{"formula": "tetragonal Ru2NiAl", "sg": "P4/mmm", "xc": "r2SCAN", "bulk modulus [GPa]": 248}
{"formula": "cubic cadmium oxide (CdO)", "sg": "Fm-3m", "xc": "r2SCAN", "bulk modulus [GPa]": 150, "expt.": "bulk modulus 148 GPa (halite, static compression)"}
{"formula": "hexagonal RbKNaAs", "sg": "P6_3mc", "xc": "LDA", "bulk modulus [GPa]": 19}
{"formula": "trigonal Mn5S6", "sg": "P-31c", "xc": "SevenNet-l3i5 (machine-learned potential)", "remark": "not the ground state", "bulk modulus [GPa]": 60}
{"formula": "Mg2Cd3S4Se", "sg": "I-4m2", "xc": "PET-OMat-S (machine-learned potential)", "bulk modulus [GPa]": 52}
{"formula": "orthorhombic Sc2TaCo", "sg": "Imm2", "xc": "r2SCAN", "bulk modulus [GPa]": 103}
{"formula": "ScAgCd2", "sg": "Fm-3m", "xc": "r2SCAN", "bulk modulus [GPa]": 81}
{"formula": "monoclinic CaUSi4", "sg": "C2/c", "xc": "SevenNet-0 (machine-learned potential)", "bulk modulus [GPa]": 80}